[optB88-vdW] CsRbZrF6 in P3m1: conduction-band effective mass = 3.57 mₑ
[vdW-DF-cx] ScZn₂ in P6/mmm, under an applied pressure of 3 GPa: atomic volume = 16 Å³ per atom